First-principles data

Formula	Space group	Method	Energy separation between the two highest valence bands [eV]
Ga2GeSe4	Cccm	DFT (r2SCAN)	0.00
SrPrIO6	P-31c	DFT (r2SCAN)	0.00
Na3LuBr6	P-31c	r2SCAN+rVV10	0.00
C4H2N3S2	P-1	r2SCAN+rVV10	0.04
K2HgPt(CN)6·2H2O	P21/c	r2SCAN+rVV10	0.00
BaCa2ZnF8	P-1	DFT (r2SCAN)	0.68
tungsten(IV) telluride	R3m	r2SCAN+rVV10	1.02
LiYHfS4	Imma	DFT (r2SCAN)	0.06
BaSe	Pm-3m	r2SCAN+rVV10	1.46
PdPtS2	Pmmm	DFT (r2SCAN)	0.00
C11H14O5	P21	r2SCAN+rVV10	0.05
SrLaAgSe3	Pnma	r2SCAN+rVV10	0.00
Na2Hf(BO3)2	R-3	DFT (r2SCAN)	0.13
K3InBi2	Ibam	r2SCAN+rVV10	0.00
C14H15NO	P-1	r2SCAN+rVV10	0.16
Bi2Ti2O7	Ima2	DFT (r2SCAN)	0.03
LaBeTiN3	P21/m	DFT (r2SCAN)	0.07
La2ZnPtO6	P21/c	DFT (r2SCAN)	0.00
CH9Cl2N5	P21/c	r2SCAN+rVV10	0.00
Sr4GeS5	I4	r2SCAN+rVV10	0.76
K2Sc2TiS6	C2/m	DFT (r2SCAN)	0.00
Cs3Tl2I3Br2	I4/mmm	r2SCAN+rVV10	0.00
iodopyromorphite (Pb5(PO4)3I)	-	DFT (r2SCAN)	0.79
K5IO6	C2/m	DFT (r2SCAN)	0.00
C4H10N4O2	P21/c	r2SCAN+rVV10	0.00
C15H14N4O	P21	r2SCAN+rVV10	0.07
RbHgAuSe2	P2/c	r2SCAN+rVV10	0.51
C9H9BrN2O4	P-1	r2SCAN+rVV10	0.03
C7H12ClO6P	P-1	r2SCAN+rVV10	0.05
InAsO3	R3m	DFT (r2SCAN)	0.35
Ba2As2Te5	P21	r2SCAN+rVV10	0.00
AgIn5Te8	C2	r2SCAN+rVV10	0.02